DFT results

Formula, System, Functional, Remark, Binding energy (positive if bound) relative to interstitial H 5.3 Å into the amorphous In3GaZn2O8 (Fermi level at the CBM of amorphous In3GaZn2O8) [eV]
substitutional nitrogen (N_O) with additional hydrogen near the a-Al2O3/a-In3GaZn2O8 heterointerface, 6.9 angstroms inside the In3GaZn2O8 (amorphous) from interface 1, DFT-r2SCAN, one site in one model; not checked against measurements, 0.21